| compound | symmetry | case | functional | remark | result |
|---|---|---|---|---|---|
| La2SbSe | Imma | - | DFT (PBEsol) | - | electronic DOS in a window of about ±0.4 eV centered on the Fermi energy 0.452 states/eV per atom; total energy with respect to the R-3m-ordered phase 8.956 meV per atom |
| Cu-Ag-Al compound Cu4Ag2Al9 | P-1 | - | DFT-LDA | - | calculated band-gap energy 0.0 eV |
| lead iron molybdenum oxide (Pb2FeMoO6) | I4/m | - | DFT (PBEsol) | - | ΔH_f -1.5 eV atom⁻¹ |
| BaSrGa2F10 | Imm2 | - | hybrid DFT (HSE06) | - | ΔH_f -3.2 eV atom⁻¹ |
| HfZrS2Te2 | - | sheet, +1.5% uniaxial strain in its plane, at right angles to a shortest lattice vector | DFT (r2SCAN) | - | total energy per atom referenced to zero strain 1.771 meV per atom; uniaxial stress as force per unit width (positive for tension) 0.957 N/m |
| CS14 | R-3m | - | HSE06+D3 | - | calculated band-gap energy 3.6 eV |
| Ta3Mo5 | P4/mmm | - | hybrid DFT (HSE06) | without LO-TO splitting | highest Γ-point phonon frequency 286 cm-1 |
| barium strontium aluminum germanide (BaSrAl4Ge4) | Cmmm | strained +4.5% in shear between [100] and [001] | DFT (PBEsol) | - | average nearest-neighbor distance 2.743 Å; minimum first-shell coordination distance d_min of Ge 2.585 Å; maximum first-shell Ge–neighbour separation r_max 2.624 Å |
| Be2Zn2STe3 | R3m | strained +3.38% in shear between [11-20] and [0001] | r2SCAN+D3(BJ) | - | total energy per atom referenced to zero strain 2.497 meV per atom; τ_shear 1.036 GPa |
| Pd-Ag compound Pd4Ag | R-3m | ε_[11-20] = +2%, uniaxial | DFT (r2SCAN) | - | average volume per atom 15 A^3/atom |
| PbHgSeTe | P2/m | - | SOGGA | - | average volume per atom 27 A^3/atom |
| sodium lanthanum thallium iodide (NaLaTl2I6) | R3 | - | PET-OMat-S (machine-learned potential) | - | ΔH_f -1.3 eV atom⁻¹ |
| gold indium antimonide (Au2InSb) | Pm | - | DFT (r2SCAN) | - | average volume per atom 22 A^3/atom |
| PdAu2Zn5 | I4/mmm | at 12 GPa | OFR2 | - | electronic DOS in a window of about ±0.2 eV centered on the Fermi energy 0.209 states/eV per atom |
| indium gallium aluminum arsenide (In3Ga4AlAs8) | Pm | under biaxial strain of +2% in the (010) plane, other dimensions fixed | DFT (r2SCAN) | - | total energy per atom referenced to zero strain 9.396 meV per atom; mean in-plane stress (negative in compression) 2.951 GPa |
| CrFe2Ru | I4/mmm | - | MACE-MPA-0 (machine-learned potential) | - | elastic stiffness constant C44 134.3 GPa; ν_H 0.260; longitudinal wave speed c_L in a polycrystal 5.280 km s⁻¹; isotropic aggregate V_S 3.007 km s⁻¹; θ_D from the mean sound velocity 436.0 K |